Simulation summary

r2SCAN+rVV10 with HSE06 band edges run on Pbcn MgNb2O6(110) on Imm2 SrSi6N8(010) finished: valence-band edge of MgNb2O6 above that of SrSi6N8 = -1.86 eV, conduction-band edge of MgNb2O6 above that of SrSi6N8 = -1.12 eV
a dielectric-dependent hybrid with spin–orbit coupling run on β-Ga2O3/β-Al1.25Ga0.75O3 on β-Al0.25Ga1.75O3(001) (remark: this method failed a lab check: barrier for holes) finished: valence-band edge of β-Ga2O3 above that of β-Al1.25Ga0.75O3 = 0.194 eV
r2SCAN+rVV10 run on monolayer ZrSe3 on Ag(111) (remark: the sheet didn't stay whole) finished: unrelaxed work of separation W_sep = 1.202 J/m2, vertical distance between the monolayer and the surface = 2.606 Å, work function Φ of the contact = 4.503 eV, shift of the vacuum level caused by the 2D overlayer = 0.422 eV
r2SCAN+rVV10 run on Fm-3m HfN(100) on P-62m SrAs(10-10) (remark: this method failed a lab check: work of separation) finished: work of separation = 1.36 J/m2
r2SCAN+rVV10 with HSE06 band edges run on P63mc InN(10-10) on P63mc AlN(10-10) (remark: this method missed its lab check) finished: valence-band edge of InN above that of AlN = 1.24 eV, conduction-band edge of InN above that of AlN = -3.72 eV; vs experiment: the interface of AlN with InN: valence band offset = 1.71 eV (in size, heterojunction listed as InN/AlN; depends on growth order, in-situ XPS), conduction band offset = 4 eV (AlN's edge is the higher, derived from XPS valence band offset, type-I)
r2SCAN+rVV10 with HSE06 band edges run on hexagonal BN(0001)/monoclinic HfSe3(001) stack finished: valence-band edge of BN above that of HfSe3 = -1.02 eV, conduction-band edge of BN above that of HfSe3 = 3.68 eV
r2SCAN+rVV10 with HSE06 band edges run on layered LiNbO2(0001)/hexagonal Ba4Ta2O9(0001) stack finished: valence-band edge of LiNbO2 above that of Ba4Ta2O9 = 3.27 eV, conduction-band edge of LiNbO2 above that of Ba4Ta2O9 = 0.03 eV
r2SCAN+rVV10 run on Ni(111) on Sn-ended Zr2SnC(0001) (211 MAX structure) finished: interface distance d_int = 2.17 Å
r2SCAN with HSE06 band edges run on Rh2Si/Si(001) stack, with interfacial Hf (remark: this method failed its lab check) finished: electron Schottky barrier = 0.63 eV, hole Schottky barrier = 0.49 eV
DFT-r2SCAN run on TaPt3/GaN(10-10) stack finished: interfacial energy = 1.49 J/m2
r2SCAN+rVV10 with HSE06 band edges run on cubic AlSb(110)/skutterudite IrAs3(110) stack finished: valence-band edge of AlSb above that of IrAs3 = -0.62 eV, conduction-band edge of AlSb above that of IrAs3 = 0.21 eV
r2SCAN+rVV10 run on cubic Fe4N(111) on top of cubic Rb2S(111) (remark: this method failed a lab check: work of separation) finished: work of separation = 0.41 J/m2
r2SCAN+rVV10 run on monoclinic Y2GeO5(20-1) on top of monoclinic ZnV2O6(10-1) finished: work of separation = 1.20 J/m2, shortest interatomic distance across the interface = 1.78 Å, interfacial dipole shift = -0.91 eV
r2SCAN with HSE06 band edges run on crystalline MoWN2 on a-Al2O3, interfacial oxygen 7 nm⁻² (remark: a learned potential made the glass; doubtful) finished: hole Schottky barrier = 2.504 eV
r2SCAN+rVV10 run on cubic InAs(110) on top of orthorhombic LaInO3(001) finished: work of separation = 1.25 J/m2, shortest interatomic distance across the interface = 2.12 Å, interfacial dipole shift = 0.76 eV
DFT-r2SCAN run on largely disordered RuZr on a-HfSiO4, interfacial oxygen 2 nm⁻² (remark: a learned potential made the glass) finished: Φm of the separated electrode = 3.565 eV, unrelaxed work of separation = 2.524 J/m2